We ran DFT-LDA on CuRh in Pmmn and found that its near-Fermi-level density of states (DOS, window half-width ≈ 0.4 eV) is 1.082 states/eV per atom.
When Mo₂SeTe₃ in P2₁/m (+3.38% shear strain between [001] and [010]) is calculated with vdW-DF-cx, the near-Fermi-level density of states (DOS, window half-width ≈ 0.4 eV) is 0.359 states/eV per atom.
We ran WC on V₂WNbO₈ in Cmm2 (+2.4% biaxial strain in the (100) plane) and found that its near-Fermi-level density of states (DOS, window half-width ≈ 0.4 eV) is 0.417 states/eV per atom, its electron spin polarization in an energy window around E_F is 18.58 % and its largest on-site spin moment is 1.571 Bohr magnetons.
We ran DFT-LDA on Al₂Mo in I4₁/amd (at 4 GPa) (remark: doubtful: the average over energy may be far from the value at the Fermi level itself, and can even change the other way) and found that its near-Fermi-level density of states (DOS, window half-width ≈ 0.4 eV) is 0.772 states/eV per atom.